DFT results

Within r²SCAN ΔSCF on r²SCAN+rVV10 geometries, an N atom (in C6H18HfN3; bonded to 2 C and Hf; one of 2 alike) of the adsorbed product of the step Hf(NMe2)4 → Hf(NMe2)3* + NMe2* on bare (0001)-oriented slab of hexagonal La2O3 (coverage 0.83 per nm²) (remark: not checked against measurements; the product may have lower forms; a little less sure, as it converged slowly) is found to have a N 1s binding energy shift relative to N bonded to 2 C and one Hf in gas-phase TDMAH of -1.48 eV and a ΔBE_final-state(N 1s) vs. N bonded to 2 C and Hf in Hf(NMe2)4(g) of -0.82 eV.
Within r²SCAN+rVV10, the band of the bend of OH bonded to Hf and Si (one mode per cell) at the reacting site after the step O-H* + HfBr4 → O-HfBr3* + HBr on α-cristobalite SiO2(101) surface with 4.9 single silanol groups per nm² (1.6 nm² cell) (remark: not checked against measurements; the product may have lower forms) is found to have an IR intensity per cell with the field normal to the surface of 130 km/mol.
CHOH* -> HCO* + H* on RhSi(011) with the MnP structure, Si-terminated, in the b < a < c setting was studied in RPBE//rev-vdW-DF2, where its energy barrier for the surface reaction from the adsorbed initial state equals 0.43 eV.
Within r²SCAN with HSE06 band edges, a Si(Al) center in zinc-blende AlP [F-43m] (with the pure elements as reservoirs) (remark: not checked against measurements) is found to have an energy of defect formation with the Fermi level at the gap centre of 1.02 eV and a stable charge state q at midgap E_F of 1 e.
A recoiling Si atom in Si [Fd-3m] (bonded to 4 Si, 144-atom cell at 0 K, kicked about 3° off [-3-1-1], 57° from pointing at a bonded neighbour, on a line that passes 0.2 Å from the Si atom 4.5 Å ahead) was studied in r²SCAN molecular dynamics, where its maximum kinetic energy of any atom other than the PKA at a recoil energy of 6.91 eV equals 2.7 eV, its maximum kinetic energy of any atom other than the PKA at a recoil energy of 8.29 eV equals 2.7 eV, its maximum kinetic energy of any atom other than the PKA at a recoil energy of 9.95 eV equals 2.5 eV, its maximum kinetic energy of any atom other than the PKA at a recoil energy of 11.9 eV equals 1.9 eV, its maximum kinetic energy of any atom other than the PKA at a recoil energy of 14.3 eV equals 3.2 eV and its maximum kinetic energy of any atom other than the PKA at a recoil energy of 17.2 eV equals 4.8 eV.
Within r²SCAN, C on O's site next to interstitial H in HfZrO4 [Pc] (polar orthorhombic phase, Hf and Zr in alternate (001) planes, charge -3, at a 4-fold site of O, C1 symmetry, local vibrational mode: the 2nd highest of 4) (remark: the structure may be metastable in r2SCAN) is found to have a harmonic vibrational wavenumber of 1279 cm^-1 and a harmonic vibrational frequency of the deuterated defect (H → D) of 928 cm^-1.
Within r²SCAN+rVV10, chromium-doped ZrO2 in the polar Pca2_1 phase, Cr on 12.5% of cation sites with compensating V_O on 3.12% of O sites (stress-free, one quasi-random Zr28Cr4O62 cell) is found to have an effective coordination number of Cr of 5.8, an average length of bonds to Cr of 2.011 Å, an effective coordination number of Zr of 6.5, an average length of bonds to Zr of 2.133 Å, an effective coordination number of O of 3.3 and an average length of bonds to O of 2.117 Å.
the reaction Al(CH3)3Cl* + RuCl3* → Al(CH3)2Cl* + Ru(CH3)Cl3* on Al-terminated RuAl(100) was studied in RPBE//rev-vdW-DF2 (remark: an adsorbate has partly split; a bond is so stretched that an adsorbate may be little more than its pieces; close to its periodic image, so may depend on the cell's size; the barrier may be far too high, as the path may not begin at the reactant's lowest pose; only an estimate, as no saddle converged), where its reaction barrier referenced to the separately adsorbed reactants equals 1.53 eV.